DFT results

Crystal & Symmetry & System & Theory & Remark & Result \\
\hline
rhombohedral lanthanum aluminium oxide & No. 167 & N–Si defect pair (N_{O}–Si_{Al}), charge 0, C1 symmetry, atom: the defect's Si, with 1 N and 5 O as neighbours & r2SCAN meta-GGA & - & largest wavenumber from the one-atom partial Hessian (rest of the lattice frozen) 511 cm-1; middle principal Einstein frequency of the atom with the rest of the lattice held fixed 452 cm-1; lowest principal Einstein frequency of the atom with the rest of the lattice held fixed 448 cm-1 \\
Ga-Zn-O in the amorphous phase (Ga:Zn at. ratio 2:1) & - & Zn atom (bonded to 4 O; 3.00 Å from the defect) at an O vacancy with one H 2.2 Å away (charge -1; as H on metal; the missing O was bonded to 2 Ga and 1 Zn; the metals nearest to the vacant site are Ga at 1.2 Å, Zn at 1.9 Å, Ga at 2.4 Å, Ga at 2.7 Å and Zn at 3.1 Å) & HSE06 on r2SCAN geometries & such values missed their lab check; a learned potential made the glass; metals trap two of the electrons & ⁶⁷Zn NMR quadrupolar coupling parameter C_Q -17.4 MHz \\
o-phase Hf0.5Zr0.5O2 MIM stack with TiN(111) as both electrodes & - & O atom (bonded to 2 Ti at 2.14 to 2.33 Å and 3 Zr at 2.22 to 2.37 Å; 2.4 Å from the defect's centre; 1.5 Å outside the electrode's outer plane that the polarization points towards) at a Ti vacancy (in the electrode's outer plane that the polarization points towards) in a stack & LAK ΔSCF on r2SCAN geometries & atoms' shifts narrowly missed their lab check; one small model of the interface; atoms move off their sites; the stack's own moments are left out & defect-induced shift in the O 1s binding energy of the same atom 0.00 eV \\
orthorhombic SnCu3 & No. 59 & Strukturbericht D0_a, b < c < a setting, stretched along [001] under uniaxial stress & RPBE & - & true stress at 11.2% tensile strain 4.29 GPa; true stress at 11.9% tensile strain 4.34 GPa; true stress at 12.5% tensile strain 4.46 GPa; true stress at 15% tensile strain 4.78 GPa; true stress at 17.5% tensile strain 4.64 GPa \\
a Si vacancy with added 2 H near the interface of SiO2 on the polar faces of 4H-SiC & - & 0.7 Å into the 4H-SiC from interface 1, the Si face, (0001), of 4H-SiC against SiO2 & HSE06 hybrid DFT & one site in one model; the defect moves or rebonds away from this site; includes a wider rearrangement of the stack; not checked against measurements & binding energy (positive if bound) relative to 2 separate atoms of interstitial H 7.0 Å into the 4H-SiC (Fermi level at mid-gap of 4H-SiC) 6.59 eV \\
monoclinic ordered Sc0.125Al0.875N & No. 8 & Pd incorporated on the Sc sublattice (Pd_{Sc}), chemically ordered alloy & r2SCAN with HSE06 band edges & less sure for a partly filled d or f shell; a charge may not be stable; an unsure finite-size correction; the carriers may be the host's own; the host's gap may be too narrow & transition level ε(3+/2+) measured from the VBM 0.23 eV; transition level ε(3+/2+) measured down from the CBM 5.12 eV \\
adsorbate-free rutile-type TiO2(110) & - & ordered monolayer of the alcohol C10H5F17O (R-OH → RO* + H*, R = 1H,1H,2H,2H-perfluorodecyl, H* on a surface anion) & rev-vdW-DF2 & this kind of calculation missed its lab check; sensitive to the slab's thickness; at one density or more, protons moved, so the layer isn't quite the equation's product & energetically most favorable coverage on a per-molecule basis (out of 2.09, 2.61 and 3.49) 2.09 molecules/nm² \\
diamond-cubic germanium & - & C–vacancy defect pair (C_{Ge}–v_{Ge}), at the measured lattice, charge -1, spin 1/2, about Cs symmetry, nucleus: Ge with 1 C at 1.99 Å and 3 Ge at 2.48 to 2.51 Å, 1.99 Å from the atom with the most spin, mean of 3 alike & HSE06 hybrid DFT & sensitive to the k-mesh; the isotropic part lacks core polarization & principal HFCC A(⁷³Ge), smallest in magnitude 11.6 MHz; germanium-73 hyperfine tensor eigenvalue with the middle absolute value 12.8 MHz; germanium-73 hyperfine interaction along the principal axis of strongest coupling 13.4 MHz \\